* MgFeB4 (space group P6/mmm), substitutional Li on the Mg site, 1-in-4 replacement: PET-OMat-S (machine-learned potential) substitution energy 0.02 eV
* Heusler ScCu2In (space group Fm-3m), Pt substituting for Cu, 1 in 16: MACE-MPA-0 (machine-learned potential) substitution energy -1.31 eV